Computed values

We ran r2SCAN+rVV10 on the etch step (*Si)GeH2(OH) + H2O(g) → *SiH + GeH2(OH)2(g) (H2O breaking the last Ge-Si back bond) on Si(111) with a single hydrogen atom chemisorbed on each first-layer silicon atom (cell area 1.15 nm²) (remark: the reference surface relaxed to a lower form) and found that its r(Si–H) (newly formed bond, product) is 1.50 angstrom.

We ran r2SCAN + one-dimensional multiphonon theory with HSE06 coupling on hafnium-site iridium in monoclinic HfO2 (M_tot = 1 μ_B at q = -2, M_tot = 0 μ_B at q = -3) (remark: one charge is never the lowest (negative U); such values missed their lab check badly, and real capture can be far faster) and found that its direct multiphonon electron capture cross-section at room temperature, charge state -2 is 2.1e-19 cm².

We ran transition-state theory on optB88-vdW//r2SCAN+rVV10 on the reaction Ru(tmm)(CO)3 → Ru(tmm)(CO)2* + CO (Ru(tmm)(CO)3 = tricarbonyl(trimethylenemethane)ruthenium) at a full inhibitor layer of acetic acid (bound by AcOH + OH* → C2H3O2* + H2O; 5.4 per nm²) on amorphous Al2O3 surface bearing 7.2 OH groups per nm² (1.11 nm² supercell, gas pressure 10 Pa) (remark: not checked against measurements; a higher saddle may lie on the way; a surface atom is drawn up, over an unknown barrier; an unconfirmed saddle; one patch of a glass that a learned potential made; the reference layer relaxed to a lower form; the slab has a lower form; with estimated vibrations) and found that its base-10 logarithm of the unimolecular rate constant from the adsorbed state in s⁻¹ at 250 °C is -15.2.

When the gas-phase dissociative electron attachment e⁻ + AlMe2(SiH3) → AlMe(SiH3)⁻ + CH3 is calculated with ωB97M-V//ωB97X-D3(BJ) (remark: not checked against measurements), the thermodynamic threshold (T = 0 K) is 2.11 eV.

When the metal with the most spin at interstitial H (charge 0; with a neutral H atom or a hole on O) in amorphous InGaZnO4 is calculated with r2SCAN (remark: a learned potential made the glass; the isotropic part lacks core polarization; such forms are almost never the stable ones; some sites aren't minima in HSE06; most sites ionize in HSE06), the isotropic ⁶⁷Zn hyperfine coupling (mean over 17 sites where that is Zn) is -38.0 MHz, the isotropic ⁶⁷Zn hyperfine coupling (lowest of 17 sites where that is Zn) is -69.0 MHz, the isotropic ⁶⁷Zn hyperfine coupling (highest of 17 sites where that is Zn) is 11.0 MHz and the scatter (1σ) of the isotropic ⁶⁷Zn hyperfine coupling (over 17 sites where that is Zn) is 24 MHz.

When gas-phase decomposition of the Si2H5(NiPr2)⁻ anion to SiH3⁻ and neutral SiH2(NiPr2) (parent molecule: (diisopropylamino)disilane) is calculated with ωB97M-V//ωB97X-D3(BJ) (remark: not checked against measurements; the ion is at best metastable), the ΔE_diss(0 K) is 1.08 eV.

We ran a mean-field microkinetic model on rev-vdW-DF2 (worse than guessing on published processes) on WSi2 thermal ALD with alternating WO2Cl2 and SiH3CH3 pulses, WO2Cl2 first, on Si-terminated tetragonal WSi2(112) (doses: 10 Pa for 2 s then 100 Pa for 10 s, with 5 s purges) (remark: this model missed its lab check; some by-products' volatility is assumed; saturation is unsure, as dense layers rebuild the surface; no growth of WSi2, with solid SiO2 favoured; that may be false, as this functional puts deposition too far uphill) and found that its net areal density of Si atoms added per cycle at 400 °C is 0.00 atoms/nm² and its net areal density of W atoms added per cycle at 400 °C is 0.00 atoms/nm².

When the reaction Ga (second layer) + Si (top layer) → Ga (top layer) + Si (second layer) (direct exchange between the top two layers; the two bonded atoms swap places directly, with no adatom or vacancy to help) on 2×1-reconstructed clean Si(001) surface at +3.0% biaxial in-plane strain (2.51 nm² supercell) is calculated with RPBE//r2SCAN+rVV10 (remark: not checked against measurements; a bare dimer is flat rather than buckled in some state; on this stretched face a flat dimer may be lower; other bonds change too), the reaction energy (ΔE_rxn) is -0.53 eV.

We ran PBEsol ΔSCF on r2SCAN geometries on a Si atom (bonded to 4 O at 1.60 to 1.65 Å; 3.3 Å into the amorphous SiO2 from the electrode's outer plane) in a stack of amorphous SiO2 between W(110) electrodes with 1.8 more O per nm² (remark: atoms' shifts narrowly missed their lab check; one small model of the interface; the stack has a lower, rebuilt form; the oxide's binding energies are probably too high) and found that its E_B(Si 2p) relative to E_F, calibrated to one measured peak is 102.90 eV.

We ran transition-state theory on optB88-vdW//r2SCAN+rVV10 on tricarbonyl(1,3-cyclohexadiene)ruthenium adsorbed on a full inhibitor layer of pyridine (bound by pyridine → C5H4N* + ½ H2; 4.5 per nm²), less one molecule per cell, on bare TiN(100) slab (1.78 nm² supercell, gas pressure 10 Pa) (remark: not checked against measurements; with estimated vibrations) and found that its log10 θ_mol,eq (fractional, non-reactive) at 250 °C is -8.5.

When an O atom (bonded to 2 In and 1 Ga at 1.88 to 2.19 Å) in amorphous mixed oxide of indium, gallium and zinc in the atomic proportions 1:1:2 (quenched structure 2, no defects) is calculated with LAK on r2SCAN geometries (remark: such values missed their lab check; a learned potential made the glass), the C_Q (e²qQ/h) of ¹⁷O is 4.22 MHz.

When the aqueous equilibrium [CrCl3(H2O)3] + Cl⁻ ⇌ [CrCl4(H2O)2]⁻ + H2O is calculated with ωB97M-V/SMD//B3LYP-D4 with no outer waters (remark: this method missed its lab check; the method's mean absolute error on like measurements is 8.1 log units), the log10 K_assoc at T = 25 °C is 3.3 and the standard free energy of reaction (ΔG°_r, 25 °C) is -18.8 kJ/mol.

When the reaction Ga* + Hhfac(g) → Ga(hfac)* + H* (on O) at a top Ga atom (originally bonded to 3 O) on unmodified β-Ga2O3(010) surface (1.37 nm² supercell) is calculated with r2SCAN+rVV10 (remark: not checked against measurements; the surface is metastable, as it has a lower form), the ligand uptake energy (negative = exothermic) is -3.30 eV.

We ran r2SCAN on polar orthorhombic (Pca21) Hf0.5Zr0.5O2 with Be on 3.12% of the cation sites and compensating vacancies on 1.56% of the O sites ((001) film at 0% biaxial strain, one quasi-random Zr16Hf15BeO63 cell) (remark: not checked against measurements) and found that its calculated energy band gap (counting any defect levels) is 4.3 eV.

We ran r2SCAN-D4//ωB97X-D3(BJ) on gaseous pyridazine (remark: this method's mean absolute error is over its lab check's limit) and found that its IP_vert is 8.87 eV.

When antisite hafnium on the aluminum sublattice in HfAl3 in I4/mmm, tetragonal (multiplicity 2, point symmetry D_4h, Strukturbericht D0_22) is calculated with PBEsol + dilute-defect thermodynamics with r2SCAN vibrations (remark: not checked against measurements), the lg c_d at thermal equilibrium, 400 °C, stoichiometric material, c_d per lattice site is -8.8, the log10 of the equilibrium defect site fraction (per lattice site) at 400 °C, 0.2 at.% Al excess is -19.0 and the log10 of the equilibrium defect site fraction (per lattice site) at 400 °C, 0.2 at.% Hf excess is -2.7.

When an S atom (in C2H5S; bonded to C, and to Si of the surface; accepting an H bond from O) of the adsorbed product of the step OH* + EtSH → SEt* + H2O on α-cristobalite SiO2(101) with 4.9 Q³ silanols/nm² (adsorbate coverage of 0.61 per nm²) is calculated with PBEsol ΔSCF on r2SCAN+rVV10 geometries (remark: its lab check passed, but had no case like this; the product may have lower forms), the sulfur 2p3/2 ionisation energy referred to the adsorbate-free surface's vacuum level after calibration against a single measured line is 168.55 eV.

When h-BN-like bulk GaN (layers kept flat) with 41.7 cat.% Sc overall and alternating Sc-containing and Sc-free basal planes (unstrained Ga28Sc20N48 supercell) is calculated with PBEsol (remark: not checked against measurements), the E − E_wz is 137.4 meV per formula unit.

When adsorbed SiH2I2 on the Si-terminated (011) facet of PtSi (axes chosen so that b < a < c) is calculated with rev-vdW-DF2, the shortest I–Si bond length between adsorbate and surface is 3.12 angstrom, the r_max(I–Si), adsorbate-internal bonds is 2.50 angstrom and the r(Si–H) within the adsorbate is 1.49 angstrom.

We ran LAK on r2SCAN geometries on a Zn atom (bonded to 4 O at 1.95 to 2.04 Å) (the higher in coupling of 2 such) in a-InZnO (In:Zn = 1:3) (quenched structure 1, no defects) (remark: such values missed their lab check; a learned potential made the glass) and found that its nuclear quadrupole coupling constant C_Q of ⁶⁷Zn is 46.4 MHz.

When Cl in the Σ = 5 (210) symmetric tilt boundary of fcc Rh, tilt axis [001] (solute coverage 1.24 atoms/nm²) is calculated with r2SCAN (remark: this method missed its lab check), the segregation energy at the most stable site, relative to the most stable site in bulk Rh (negative = bound) is -1.57 eV.

We ran r2SCAN+rVV10 on wurtzite AlN with Ga on 16.7% of the cation sites and Gd on 16.7% of the cation sites (stress-free, one quasi-random Al32Ga8Gd8N48 cell) and found that its open-circuit longitudinal sound velocity along the c axis is 8.08 km s⁻¹.

When the gas-phase reaction HfCl3(StBu) → HfCl3 + StBu is calculated with PBE0-D3(BJ), the interatomic distance from hafnium to the sulfur atom of the leaving ligand in the reactant is 2.375 angstrom, the total Wiberg-Mayer bond order to the leaving ligand is 1.17, the inverse compliance constant of the breaking bond is 219 N/m, the atoms-in-molecules (AIM) charge on the leaving ligand in the reactant is -0.48 e and the vertical electronic dissociation energy (unrelaxed fragments) is 409 kJ/mol.

When AlCl3(ads) on bare monoclinic-phase ZrO2(001) (molecular adsorption, coverage 0.93 nm⁻²) is calculated with r2SCAN+rVV10 (remark: the surface is metastable, as it has a lower form; at best metastable, as a reacted form is lower in r2SCAN+rVV10), the Bader net charge on the adsorbed molecule or its fragments is 0.20 e and the vacuum level shift ΔE_vac due to adsorption is 0.93 eV.

When the gas-phase reaction HCl + Si(OSiH3)3 → H + SiCl(OSiH3)3 (second reactant: a molecular model of an E′ centre, which is a threefold Si with an unpaired electron; surface modeled: silica) is calculated with PBE0-D3(BJ)//ωB97X-D3(BJ) (remark: not checked against measurements), the ΔH‡(298 K) relative to separated reactants on the doublet surface is 21.5 kJ/mol.

We ran ωB97X-D3(BJ) on gaseous SiMe3(NCO)⁺ (doublet, cation of: (isocyanato)trimethylsilane) and found that its zero-point vibrational energy is 3.341 eV.

When a hydroxyl's O at interstitial H (charge +1) in a-InZnO (In:Zn = 1:2) is calculated with r2SCAN ΔSCF (remark: a learned potential made the glass; some sites aren't minima in HSE06; some sites include a lasting rearrangement of the glass), the 1-standard-deviation spread of the O 1s XPS chemical shift over 8 sites is 0.40 eV.

When polar orthorhombic (Pca21) ZrO2 with Y on 6.25% of the cation sites and compensating vacancies on 1.56% of the O sites (uniform switching with polar-spacer interchange, (001) film, ε_biax = -3%, one quasirandom Zr30Y2O63 cell) is calculated with PBEsol (remark: not checked against measurements), the ferroelectric switching barrier is 36.0 meV per formula unit, the E_reversed − E_initial (dopants fixed in place) is 24.3 meV per formula unit and the spontaneous polarization P_s (half the switched charge along c) is 56.2 μC cm⁻².

When the gas-phase dissociative ionization e⁻ + SiMe3(iBu) → SiMe3 + iBu⁺ (rearranged) + 2 e⁻ is calculated with PBE0-D3(BJ)//ωB97X-D3(BJ) (remark: not checked against measurements), the thermodynamic threshold (T = 0 K) is 10.04 eV.

When solid Ru(cod)(C6H4F2) (C6H4F2 has SMILES Fc1ccc(F)cc1) (molecular P212121 phase with a 4-formula-unit primitive cell) is calculated with rev-vdW-DF2, the Ru-C bond length (avg.) is 2.208 angstrom, the min. intermol. C-H dist. is 2.59 angstrom, the min. intermol. F-H dist. is 2.34 angstrom and the min. intermol. H-H dist. is 2.10 angstrom.

We ran r2SCAN on a near-interface C dangling bond backed by three Si, SiO2 on 4H-SiC(11-20) (0.8 Å into the 4H-SiC from interface 1, total charge 0, reaction: C• + H2 → C-H + H) (remark: one path at one site in one model; the same calculation in HSE06 missed its lab check) and found that its activation barrier in the forward direction is 0.35 eV, its back-reaction barrier, E_b,rev is 0.36 eV and its reaction energy is -0.01 eV.

We ran ωB97X-D3(BJ) on gaseous GeF(dmamp) (name: (1-dimethylamino-2-methyl-2-propoxo)fluorogermanium) and found that its zero-point vibrational energy is 5.578 eV.